Calculated properties

| Compound | System | Method | Remark | kB T² d ln k_des/dT for molecular desorption at 250 °C [eV] | log10 of the rate constant for non-dissociative desorption in s⁻¹ at 150 °C | log10 of the rate constant for non-dissociative desorption in s⁻¹ at 250 °C | log10 of the rate constant for non-dissociative desorption in s⁻¹ at 350 °C |
|---|---|---|---|---|---|---|---|
| amorphous HfO2 with 6.7 OH/nm² | tris(cyclopentadienyl)lanthanum adsorbed on a full inhibitor layer of (dimethylamino)trimethylsilane (bound by SiMe3(NMe2) + H* → SiC3H9* + C2H7N; 2.5 per nm²), 1.19 nm² surface unit cell | transition-state theory on ωB97M-V//r2SCAN+rVV10 | not checked against measurements; one patch of a glass that a learned potential made; with estimated vibrations | 1.19 | 3.4 | 6.1 | 7.9 |